Simulation summary

r2SCAN predicts that Cu3Au-type MnPt3 has a magnetic moment of 1.1 μ_B/atom. In experiments on it, the saturation moment per atom is 1.03 μB (Cu3Au type, 77 K).
rev-vdW-DF2 predicts that La2O2Te5 (Cmcm) has an atomic volume of 28 A^3/atom.